Computed values

[HSE] kesterite CZGeS (space group I-4): formation energy from the elements = -0.59 eV atom⁻¹